Computed values

ilmenite-type LiNbO3 (space group R-3), +3% shear strain between [1-100] and [11-20]
functional: HSE06+BSE
exciton binding energy (lowest direct state): 0.949 eV
energy of the first bright exciton: 4.599 eV
RI at 589 nm (incl. excitons): 2.198
experimental value: unstrained LiNbO3 (trigonal, R3c): refractive index = 2.286 (at 633 nm)

Po3Se4S2 (space group P1)
functional: optB86b-vdW
calculated band gap: 0.69 eV

zirconium zinc germanide (ZrZnGe2) (space group P4/nmm)
functional: SevenNet-l3i5 (machine-learned potential)
minimum optical phonon frequency ω_min at the Γ point (imaginary modes negative): 60.62 1/cm

Mo2CSi (space group Pmn2_1)
functional: HSEsol+SOC
calculated band gap: 0.00 eV

GePbN2O (space group Cm)
functional: HLE17
calculated band gap: 1.15 eV

potassium indium scandium sulfide (K2InScS4) (space group P-3m1)
functional: PET-MAD-S 1.6 (machine-learned potential)
remark: without LO-TO splitting
highest-frequency Γ mode without LO–TO splitting: 356 1/cm

4H-Ag, +1% biaxial strain in the (0001) plane
functional: optB88-vdW
remark: without LO-TO splitting
highest-frequency Γ mode without LO–TO splitting: 183 1/cm

magnesium platinum aluminum germanide (Mg3PtAl3Ge2) (space group P-62m)
functional: DFT (r2SCAN)
volume: 17.5 Å^3/atom

yttrium gallium germanide (YGa2Ge2) (space group P-3m1)
functional: DFT (LDA)
near-Fermi-level density of states (DOS, window half-width ≈ 0.2 eV): 0.286 states/eV per atom

Lu-Ru-Ni compound Lu2RuNi3 (space group R-3m), -1.2% biaxial strain in the (10-10) plane
functional: hybrid DFT (HSE06)
near-Fermi-level density of states (DOS, window half-width ≈ 0.2 eV): 0.679 states/eV per atom
E_strained − E_unstrained: 2.550 meV per atom
avg. in-plane stress (+ = tension): -2.477 GPa

RhAsSe (space group P2_13)
functional: evGW@r2SCAN
calculated band gap: 1.57 eV

Cd3BeS2Se2 (space group R3m)
functional: DFT (r2SCAN)
electron effective mass m*: 0.16 m₀